Computed values

## SiC (No. 216), S_C at the perfect screw dislocation, Burgers vector 1/2⟨110⟩, line along ⟨110⟩, core structure: glide set, reconstructed with a double period, one defect per 12.3 Å of line
HSE06 on r2SCAN geometries results
remark: the same calculation in r2SCAN missed its lab check in Si
defect–dislocation binding energy for q = +2, positive for attraction: 0.86 eV